r2SCAN meta-GGA gives Cu2NpS4Tl2 [C2/m, #12] a mean Bader charge on thallium atoms of 0.62 e, a mean Bader charge on copper atoms of 0.48 e, a mean Bader charge on neptunium atoms of 1.96 e and a mean Bader charge on sulfur atoms of -1.04 e.
r2SCAN meta-GGA gives FeGeRh [P4/nmm, #129] a mean Bader charge on iron atoms of 0.34 e, a mean Bader charge on rhodium atoms of -0.38 e and a mean Bader charge on germanium atoms of 0.05 e.
r²SCAN+U gives Cr2FeO4 [I41/amd, #141] a mean Bader charge on iron atoms of 1.44 e, a mean Bader charge on chromium atoms of 1.85 e and a mean Bader charge on oxygen atoms of -1.29 e.
r²SCAN+rVV10 predicts that C17H10BrNO3 [P-1, #2] has a mean Bader charge on carbon atoms of 0.23 e, a mean Bader charge on hydrogen atoms of 0.08 e, a mean Bader charge on oxygen atoms of -1.14 e, a mean Bader charge on nitrogen atoms of -1.28 e and a mean Bader charge on bromine atoms of -0.08 e.
r2SCAN meta-GGA predicts that Gd2YMg3AgAu2 [Amm2] has a mean Bader charge on gadolinium atoms of 1.42 e, a mean Bader charge on yttrium atoms of 1.63 e, a mean Bader charge on magnesium atoms of 1.30 e, a mean Bader charge on silver atoms of -3.00 e and a mean Bader charge on gold atoms of -2.70 e.
r2SCAN meta-GGA predicts that Ga4Ir2NiSr [R-3m, #166] has a mean Bader charge on strontium atoms of 1.36 e, a mean Bader charge on nickel atoms of -0.04 e, a mean Bader charge on iridium atoms of -1.37 e and a mean Bader charge on gallium atoms of 0.35 e.
r2SCAN meta-GGA predicts that CNb4P2 [P-62m, #189] has a mean Bader charge on niobium atoms of 1.22 e, a mean Bader charge on carbon atoms of -1.87 e and a mean Bader charge on phosphorus atoms of -1.50 e.
r2SCAN meta-GGA predicts that Au2MgSrZn [I-4m2, #119] has a mean Bader charge on strontium atoms of 1.43 e, a mean Bader charge on magnesium atoms of 1.52 e, a mean Bader charge on gold atoms of -1.52 e and a mean Bader charge on zinc atoms of 0.07 e.